Task: estimate the G0W0+BSE result for CaF2 (space group Fm-3m).
Answer: refractive index at λ = 589 nm from the Bethe–Salpeter equation 1.518
In experiments on CaF2 (Fm-3m), the refractive index is 1.4 (approximate).